Simulation summary

## ZrTaGa4 [P6/mmm]
PBEsol results
density of states within about 0.2 eV of the Fermi level: 0.802 states/eV per atom

## C₁₄H₁₂F₁₂I₂N₂ [#2], pressure: 4 GPa
rVV10 results
lowest optical phonon at the zone centre (negative if imaginary): 46.52 cm⁻¹

## IrSnTe₄ [#12]
PET-MAD-S 1.6 (machine-learned potential) results
volume: 28.2 Å³ per atom

## MgAg₂ZrSe₄ [#82], +1.2% equibiaxial strain in (001)
AM05 results
electron effective mass: 0.68 electron masses

## Cs₂Rb₂KCuSb₂ [#166]
MS2 results
remark: doubtful: it includes the strain energy of another functional's geometry
formation energy: -0.33 eV per atom

## CuGaSeTe [#160]
rVV10 results
density of states within about 0.2 eV of the Fermi level: 0.610 states/eV per atom

## CaMgSn₂P₄ [#82]
PET-MAD-S 1.6+D3(BJ) (machine-learned potential) results
elastic constant C44: 28.02 GPa
Poisson's ratio (Hill average): 0.362
longitudinal speed of sound in a polycrystal: 4.663 km/s
transverse speed of sound in a polycrystal: 2.170 km/s
elastic Debye temperature: 244.0 K

## Ba₄Ir₄Ga₂SiGe [#107], same cell size and shape as Ca₄Ir₄Ga₂SiGe
r2SCAN+SOC results
density of states within about 0.4 eV of the Fermi level: 0.502 states/eV per atom

## BaMgSeSO₈ [#146], pressure: 10 GPa
CHGNet 0.3.0 (machine-learned potential) results
volume: 11.9 Å³ per atom

## USi2 [I41/amd]
HSE06 results
density of states within about 0.2 eV of the Fermi level: 0.632 states/eV per atom

## Ti₃Mo₅ [#44]
PET-OMAD-S (machine-learned potential) results
shear modulus (Hill average): 44.52 GPa
Young's modulus (Hill average): 123.5 GPa
Poisson's ratio (Hill average): 0.388
longitudinal speed of sound in a polycrystal: 5.361 km/s
transverse speed of sound in a polycrystal: 2.298 km/s
elastic Debye temperature: 311.1 K

## CaPd₄O₈ [#166], -3% equibiaxial strain in (0001)
LDA results
volume: 13.1 Å³ per atom

## MoCo4Al5 [P4/mmm], +2.4% biaxial strain in the (001) plane
HSE03 results
calculated band gap: 0.00 eV

## BeCu₂SiTeSe₃ [#6]
TASK results
density of states within about 0.4 eV of the Fermi level: 0.211 states/eV per atom

## V₃Nb₃Ge₂Si [#189], pressure: 5 GPa
OFR2 results
density of states within about 0.2 eV of the Fermi level: 0.529 states/eV per atom
spin polarisation near the Fermi level: -30.19 %
largest spin moment on one atom: 1.139 μB

## ZrV₃Co₄Ge₄ [#6]
r2SCAN results
mean distance from the Zr site to its 15 nearest neighbours: 2.899 Å

## CrFeCo4Al2 [R-3m]
AM05 results
calculated band gap: 0.00 eV

## Mg₂ZrGeO₆ [#146]
TPSS results
remark: doubtful
hole mass (harmonic mean over directions): 2.650 m_e

## Nb₅Pt₂ [#139]
PBEsol results
density of states within about 0.2 eV of the Fermi level: 0.914 states/eV per atom
shear modulus (Hill average): 54.98 GPa
Young's modulus (Hill average): 151.6 GPa
elastic constant C11: 265.7 GPa
elastic constant C12: 193.8 GPa
elastic constant C13: 162.5 GPa

## Fe₂InTaO₆ [#146]
r2SCAN results
volume: 11.4 Å³ per atom

## Zn₄STe₃ [#156]
PET-OMat-S (machine-learned potential) results
bulk modulus: 46 GPa

## AgSnBi2Te4 [P2/m], at 2 GPa
r2SCAN-L results
volume: 30.3 Å³ per atom

## Ba4Hf3Se10 [I4/mmm]
r2SCAN+D3(BJ) results
volume: 29.1 Å³ per atom

## Ge₃AsO₄F₃ [#146], pressure: 4 GPa
HSE06 results
calculated band gap: 4.75 eV

## Sr₂OTe [#129]
MS2 results
calculated band gap: 2.26 eV

## Cr6InSi [Pm-3]
PET-OMat-S (machine-learned potential) results
volume: 12.7 Å³ per atom

## KRb₂Ag₃O₆ [#10]
HSE06 results
calculated band gap: 2.37 eV

## WCo₇ [#225], +2% equibiaxial strain in (001)
HSE06 results
calculated band gap: 0.00 eV

## Cd₄ZnSTe₄ [#160]
r2SCAN results
formation energy: -0.58 eV per atom

## GdAuOS [#67]
PBEsol results
formation energy: -1.99 eV per atom

## MoPt3 [P63/mmc]
HSE06 results
volume: 15.0 Å³ per atom

## PtSiGe [#82]
MACE-MPA-0 (machine-learned potential) results
bulk modulus: 141 GPa